DFT results

α-cristobalite SiO<sub>2</sub>(101) surface with 4.9 single silanol groups per nm², band of the Si-O stretch of OH bonded to Si (mixed with the motion of the slab's own bonds; the highest in wavenumber of 3 such; one mode per cell) at the reacting site after the step O-H* + SiPh(OMe)3 → O-SiPh(OMe)2* + MeOH, 1.6 nm² supercell by r²SCAN+rVV10 (remark: not checked against measurements; the product may have lower forms) -> IR band intensity per simulation cell (electric field along the surface normal) 22 km/mol